Computed values

When LiCeS2 (space group R-3m) is calculated with HSE, the maximum atom-resolved spin moment is 0.982 μ_B.
When Na2Li2CaP2 (space group R-3m) (at the lattice parameters of Na2Li2SrP2) is calculated with GGA-PBEsol, the calculated minimum vertical band gap is 0.992 eV.
We ran PET-MAD-S 1.6 (machine-learned potential) on Ag2HgSnS3Te (space group Cm) and found that its bulk modulus K is 43 GPa.
We ran PET-MAD-S 1.6 (machine-learned potential) on BaPdAu2 (space group R-3m) and found that its bulk modulus K is 59 GPa.
When Pb2Si (space group Imma) is calculated with HSE, the calculated band gap Eg is 0.00 eV.
We ran PET-MAD-S 1.6 (machine-learned potential) on HfZrZnAg (space group P4mm) (remark: doubtful: it relaxed to a cell whose proportions differ from the given one's by over 8%) and found that its softest optical mode frequency at q = 0 (negative if unstable) is 105.9 cm⁻¹.
We ran HSEsol+SOC on LiTlRuH6 (space group P312) and found that its calculated minimum vertical band gap is 1.938 eV.
We ran r²SCAN on K2HfCl4Br2 (space group I4/m) (at the lattice parameters of Rb2HfCl4Br2) and found that its static dielectric constant ε0 is 7.4.
When SrCaNCl (space group R3m) is calculated with GGA-PBEsol, the calculated band gap Eg is 1.99 eV.
When ZrSnPtS6 (space group Cm) is calculated with DD-r²SCANH+SOC, the calculated minimum vertical band gap is 2.201 eV.
We ran GGA-PBEsol on Ni2Ga2Al (space group P-3m1) (+0.5% (0001) biaxial strain) and found that its DOS near EF (about ±0.2 eV) is 0.271 states/eV per atom, its strain energy Es is 0.677 meV/atom and its ⟨σ∥⟩ (tension positive) is 1.532 GPa.
We ran BEEF-vdW on V6Mo (space group R-3) and found that its DOS near EF (about ±0.2 eV) is 1.528 states/eV per atom.